## NiSbO<sub>2</sub> in C222<sub>1</sub>
r2SCAN meta-GGA results
density of states within about 0.2 eV of the Fermi level: 0.134 states/eV per atom
spin polarisation near the Fermi level: -60.05 %
largest spin moment on one atom: 1.017 μB

## Au<sub>8</sub>Ga<sub>3</sub>Sn<sub>2</sub> in C2/m, (1 0 0) surface, film thickness 13.4 Å
DFT (PBEsol) results
remark: doubtful
density of states within about 0.2 eV of the Fermi level: 0.385 states/eV per atom

## Y<sub>2</sub>ZrSb<sub>3</sub> in I4/mmm
r2SCAN+SOC results
density of states within about 0.2 eV of the Fermi level: 0.365 states/eV per atom

## rock-salt thorium monocarbide in Fm-3m, (0 0 1) surface, film thickness 10.6 Å
r2SCAN+SOC results
density of states within about 0.2 eV of the Fermi level: 0.248 states/eV per atom

## Pd5Ag2 in C2/c, (001) surface, 3.6 Å film
HSE06 hybrid DFT results
density of states within about 0.2 eV of the Fermi level: 0.711 states/eV per atom

## MnPt<sub>2</sub>Zn<sub>8</sub> in Immm, (0 1 0) surface, film thickness 10.5 Å
r2SCAN meta-GGA results
remark: not the ground state
density of states within about 0.2 eV of the Fermi level: 0.333 states/eV per atom
largest spin moment on one atom: 4.108 μB

## MnCu<sub>2</sub>Al Heusler alloy in Fm-3m, (1 1 0) surface, film thickness 4.1 Å
DFT-LDA results
density of states within about 0.2 eV of the Fermi level: 0.539 states/eV per atom
largest spin moment on one atom: 4.183 μB

## Sc8RuCu2 in C2/m, (110) surface, 8.9 Å film
DFT (PBEsol) results
density of states within about 0.2 eV of the Fermi level: 1.197 states/eV per atom

## platinum in Fm-3m, (3 1 1) surface, film thickness 4.7 Å
HSE06 hybrid DFT results
density of states within about 0.2 eV of the Fermi level: 0.797 states/eV per atom

## Ni<sub>4</sub>AgAl<sub>5</sub> in P4/mmm, (1 1 0) surface, film thickness 6.1 Å
BEEF-vdW results
density of states within about 0.2 eV of the Fermi level: 0.466 states/eV per atom

## Ti<sub>2</sub>GaSi<sub>3</sub> in Amm2, (0 1 0) surface, film thickness 5.3 Å
r2SCAN meta-GGA results
density of states within about 0.2 eV of the Fermi level: 0.875 states/eV per atom

## MnP-type nickel monosilicide in Pnma, (0 0 1) surface, film thickness 13.8 Å
vdW-DF2 results
density of states within about 0.2 eV of the Fermi level: 0.424 states/eV per atom

## WSi<sub>2</sub>C<sub>3</sub> in Imm2, (0 1 0) surface, film thickness 14.3 Å
r2SCAN meta-GGA results
density of states within about 0.2 eV of the Fermi level: 0.261 states/eV per atom

## Hf<sub>4</sub>SnSe<sub>9</sub>Te in Cm, 2D sheet, 2-layer
rVV10 results
density of states within about 0.2 eV of the Fermi level: 0.182 states/eV per atom

## AuCu<sub>4</sub> in I4/m, (1 1 0) surface, film thickness 16.5 Å
DFT-LDA results
density of states within about 0.2 eV of the Fermi level: 0.290 states/eV per atom

## L12 YPd<sub>3</sub> in Pm-3m, (1 1 1) surface, film thickness 11.7 Å
r2SCAN+SOC results
density of states within about 0.2 eV of the Fermi level: 0.392 states/eV per atom

## InNiGe in F-43m
r2SCAN meta-GGA results
density of states within about 0.2 eV of the Fermi level: 0.360 states/eV per atom
mean Fermi velocity: 8.726 10⁵ m/s

## Cr<sub>4</sub>AuGeC<sub>2</sub> in P-6m2
HSE06 hybrid DFT results
density of states within about 0.2 eV of the Fermi level: 0.546 states/eV per atom

## Nb2Co7 in C2/m, (001) surface, 5.8 Å film
HSE06 hybrid DFT results
density of states within about 0.2 eV of the Fermi level: 0.513 states/eV per atom
spin polarisation near the Fermi level: 11.59 %
largest spin moment on one atom: 2.132 μB

## Heusler TiPd2Sn in Fm-3m
r2SCAN meta-GGA results
density of states within about 0.2 eV of the Fermi level: 0.579 states/eV per atom
mean Fermi velocity: 3.711 10⁵ m/s

## LaCuCoP<sub>2</sub> in I-4m2, (1 0 0) surface, film thickness 7.9 Å
HSEsol results
density of states within about 0.2 eV of the Fermi level: 0.327 states/eV per atom

## CaMg5Y4 in P4/mmm
HSE06 hybrid DFT results
density of states within about 0.2 eV of the Fermi level: 0.803 states/eV per atom

## Ti2Pt2Pd in P4/mbm, (100) surface, 14.6 Å film
HSE06 hybrid DFT results
density of states within about 0.2 eV of the Fermi level: 0.417 states/eV per atom

## Zr<sub>4</sub>TiIn<sub>3</sub> in I4/mmm, (1 0 0) surface, film thickness 10.8 Å
r2SCAN meta-GGA results
density of states within about 0.2 eV of the Fermi level: 0.943 states/eV per atom

## Sc<sub>3</sub>Ru<sub>2</sub>Co in Cmmm, (0 1 0) surface, film thickness 13.3 Å
BEEF-vdW results
density of states within about 0.2 eV of the Fermi level: 0.735 states/eV per atom

## CsCl-type YbIr, (1 1 0) surface, film thickness 11.6 Å
HSE06 hybrid DFT results
remark: doubtful
density of states within about 0.2 eV of the Fermi level: 1.179 states/eV per atom

## In<sub>3</sub>Se<sub>2</sub>S<sub>2</sub> in C2/m, (1 1 0) surface, film thickness 3.7 Å
PBEsol+D3(BJ) results
density of states within about 0.2 eV of the Fermi level: 0.674 states/eV per atom

## Hf4C3N, (110) film, about 11 Å thick ({100} on the underlying cubic axes), with Si for the outermost C
DFT (PBEsol) results
density of states within about 0.2 eV of the Fermi level: 0.273 states/eV per atom

## KRh<sub>2</sub>P<sub>2</sub> in I4/mmm, (1 0 1) surface, film thickness 11.1 Å
r2SCAN meta-GGA results
density of states within about 0.2 eV of the Fermi level: 0.457 states/eV per atom

## Hf<sub>3</sub>RhCo<sub>2</sub>Al<sub>3</sub> in P-62m, (10-10) surface, film thickness 11.9 Å
HSE12s results
density of states within about 0.2 eV of the Fermi level: 0.562 states/eV per atom

## Hf<sub>2</sub>ZrNbN<sub>4</sub> in I-4m2, (1 0 0) surface, film thickness 4.5 Å
HSEsol results
density of states within about 0.2 eV of the Fermi level: 0.337 states/eV per atom

## Sc<sub>4</sub>CNO<sub>2</sub> in I4/mmm
DFT-LDA results
density of states within about 0.2 eV of the Fermi level: 0.191 states/eV per atom